First-principles data

1. tetragonal Ba2SeO5 (No. 107): r2SCAN with independent particles and HSE06's gap, where absorption reaches 1 per μm (remark: 0.79 eV above the gap) photon energy at which the absorption coefficient reaches 1 μm⁻¹ 4.82 eV
2. orthorhombic Ca2BiO2(AsO4) (No. 36): r2SCAN with independent particles and HSE06's gap, where absorption reaches 1 per μm (remark: 0.43 eV above the gap) photon energy at which the absorption coefficient reaches 1 μm⁻¹ 4.97 eV
3. tetragonal ZnInGaSe4 (No. 82), gap: own, wavelength: 589, thickness: 500: r2SCAN with independent particles and r2SCANh's gap, where absorption reaches 1 per μm photon energy at which the absorption coefficient reaches 1 μm⁻¹ 2.32 eV
4. K2V3O8 fresnoite, gap: own, wavelength: 589, thickness: 100: r2SCAN+U with independent particles and r2SCAN+U's gap, where absorption reaches 1 per μm photon energy at which the absorption coefficient reaches 1 μm⁻¹ 1.78 eV
5. KTaO3 (Pm-3m): r2SCAN with independent particles and HSE06's gap, where absorption reaches 1 per μm (remark: by direct transitions alone, 0.66 eV above the indirect gap) photon energy at which the absorption coefficient reaches 1 μm⁻¹ 4.24 eV
6. monoclinic AgBiW2O8 (No. 12), gap: own, wavelength: 589, thickness: 500: r2SCAN with independent particles and r2SCANh's gap, where absorption reaches 1 per μm (remark: by direct transitions alone, 0.10 eV above the indirect gap) photon energy at which the absorption coefficient reaches 1 μm⁻¹ 3.85 eV
7. chalcopyrite AgAlS2: r2SCAN+rVV10 with independent particles and HSE06's gap, where absorption reaches 1 per μm photon energy at which the absorption coefficient reaches 1 μm⁻¹ 3.37 eV
8. cubic CdZn7Se8 (No. 216): r2SCAN with independent particles and HSE06's gap, where absorption reaches 1 per μm photon energy at which the absorption coefficient reaches 1 μm⁻¹ 2.18 eV
9. wolframite InTaO4 (P2/c): r2SCAN with independent particles and HSE06's gap, where absorption reaches 1 per μm (remark: by direct transitions alone, 0.21 eV above the indirect gap) photon energy at which the absorption coefficient reaches 1 μm⁻¹ 5.53 eV
10. beta-Na2ThF6, gap: HSE06, wavelength: 150, thickness: 500: r2SCAN with independent particles and HSE06's gap, where absorption reaches 1 per μm (remark: by direct transitions alone, 0.16 eV above the indirect gap) photon energy at which the absorption coefficient reaches 1 μm⁻¹ 9.24 eV
11. α-Zn2V2O7 (No. 15), gap: HSE06, wavelength: 589, thickness: 500: r2SCAN+rVV10 with independent particles and HSE06's gap, where absorption reaches 1 per μm (remark: by direct transitions alone, 0.15 eV above the indirect gap) photon energy at which the absorption coefficient reaches 1 μm⁻¹ 4.10 eV
12. triclinic MgV4O10 (No. 2): r2SCAN+U with independent particles and r2SCAN+U's gap, where absorption reaches 1 per μm (remark: by direct transitions alone, 0.38 eV above the indirect gap) photon energy at which the absorption coefficient reaches 1 μm⁻¹ 1.53 eV
13. ZnAl2O4 spinel (Fd-3m), gap: HSE06, wavelength: 589, thickness: 500: r2SCAN with independent particles and HSE06's gap, where absorption reaches 1 per μm photon energy at which the absorption coefficient reaches 1 μm⁻¹ 6.15 eV
14. HfVO4 (P2/c): r2SCAN+U with independent particles and r2SCAN+U's gap, where absorption reaches 1 per μm (remark: by direct transitions alone, 1.02 eV above the indirect gap) photon energy at which the absorption coefficient reaches 1 μm⁻¹ 2.21 eV
15. Cu2HgSiS4 (I-42m): r2SCAN+rVV10 with independent particles and HSE06's gap, where absorption reaches 1 per μm photon energy at which the absorption coefficient reaches 1 μm⁻¹ 1.62 eV
16. α-FeF3, gap: HSE06, wavelength: 589, thickness: 500: r2SCAN+rVV10 with independent particles and HSE06's gap, where absorption reaches 1 per μm photon energy at which the absorption coefficient reaches 1 μm⁻¹ 5.41 eV
17. chalcopyrite MgSiAs2 (I-42d): r2SCAN with independent particles and HSE06's gap, where absorption reaches 1 per μm (remark: 0.75 eV above the gap) photon energy at which the absorption coefficient reaches 1 μm⁻¹ 2.57 eV
18. monoclinic AgZnGaTe3 (No. 8): r2SCAN with independent particles and HSE06's gap, where absorption reaches 1 per μm photon energy at which the absorption coefficient reaches 1 μm⁻¹ 1.28 eV
19. La2FeGaO6 (P21/c), gap: own, wavelength: 413, thickness: 200: r2SCAN+U with independent particles and r2SCAN+U's gap, where absorption reaches 1 per μm (remark: 0.49 eV above the gap) photon energy at which the absorption coefficient reaches 1 μm⁻¹ 2.90 eV
20. spinel ZnIn2O4 (Fd-3m), gap: HSE06, wavelength: 532, thickness: 500: r2SCAN with independent particles and HSE06's gap, where absorption reaches 1 per μm (remark: 0.47 eV above the gap) photon energy at which the absorption coefficient reaches 1 μm⁻¹ 3.42 eV
21. orthorhombic Ag2HgSiO4 (No. 42): r2SCAN+rVV10 with independent particles and HSE06's gap, where absorption reaches 1 per μm (remark: by direct transitions alone, 0.40 eV above the indirect gap) photon energy at which the absorption coefficient reaches 1 μm⁻¹ 1.57 eV
22. monoclinic Cs4HfO4 (No. 14), gap: own, wavelength: 532, thickness: 500: r2SCAN with independent particles and r2SCAN's gap, where absorption reaches 1 per μm (remark: by direct transitions alone, 0.80 eV above the indirect gap) photon energy at which the absorption coefficient reaches 1 μm⁻¹ 4.18 eV
23. α-Gd2Mo3O12: r2SCAN with independent particles and HSE06's gap, where absorption reaches 1 per μm photon energy at which the absorption coefficient reaches 1 μm⁻¹ 4.83 eV
24. In6IrO12 (R-3): an independent-particle absorption spectrum (r2SCAN, shifted to HSE06's gap) (remark: by direct transitions alone, 0.07 eV above the indirect gap) photon energy at which the absorption coefficient reaches 1 μm⁻¹ 1.95 eV